DFT results

hexagonal La2O3 [P-3m1], Ni on La's site, net spin 2 μB at charge -1 and 1 μB at charge -2, in a metastable form at charge -2
functional: hybrid DFT (HSE06)
remark: it has rearranged away from the named sites; one vibration describes it poorly; such values missed their lab check
S (q = -1, from the q = -2 geometry): 42
energy of the effective phonon mode at charge -1, 1D configuration coordinate for the -1/-2 transition: 30 meV
S (q = -2, from the q = -1 geometry): 80
energy of the effective phonon mode at charge -2, 1D configuration coordinate for the -1/-2 transition: 17 meV